Computed values

tetragonal CHN, at 3 GPa; MGGAC; theoretical band gap: 7.17 eV
LaPbN (P4/nmm, no. 129); vdW-DF3-opt1; DOS near E<sub>F</sub> (about ±0.2 eV): 0.731 states/eV per atom
ordered Sn<sub>0.5</sub>Si<sub>0.5</sub>O<sub>2</sub> (Cmmm, no. 65); GW (G0W0@r2SCAN); theoretical band gap: 4.86 eV
Ti5NbAl2C4 (P3m1); LDA; theoretical band gap: 0.00 eV
TiSn<sub>3</sub>TeSe<sub>7</sub> (Cm, no. 8); rev-vdW-DF2; mean atomic volume: 25.9 Å3/atom
CoAu<sub>2</sub>Nb (P4/mmm, no. 123), cell parameters taken from NbIr<sub>2</sub>Co; r2SCAN; DOS near E<sub>F</sub> (about ±0.2 eV): 0.989 states/eV per atom; mean Fermi velocity ⟨v<sub>F</sub>⟩: 2.812 10⁵ m/s; degree of spin polarisation around E<sub>F</sub>: 51.85 %; maximum atom-resolved spin moment: 1.689 μ_B
Ca2AlNbO6 (Fm-3m); LDA (remark: doubtful: it includes the strain energy of another functional's geometry); formation energy from the elements: -3.35 eV per atom
NiMg<sub>2</sub> (I4/mcm, no. 140); PBEsol; total energy with respect to the P6222 structure: 6.28 meV per atom
Li4Sr4As3P (Pm), at 3 GPa; PBEsol; mean atomic volume: 20.8 Å3/atom
Ge<sub>4</sub>SiC (P3m1, no. 156), -3% equibiaxial strain in (0001); SG4; mean atomic volume: 17.4 Å3/atom
ordered Cs<sub>0.4</sub>Na<sub>0.2</sub>Li<sub>0.4</sub>Br (P1, no. 1), +3% strain applied along the [100] axis; PET-OMAD-S+D3(BJ) (machine-learned potential) (remark: doubtful); mean atomic volume: 29.9 Å3/atom
SnPtZrSe<sub>6</sub> (P3m1, no. 156); MACE-MPA-0 (machine-learned potential) (remark: doubtful: it includes the strain energy of another functional's geometry); formation energy from the elements: -0.68 eV per atom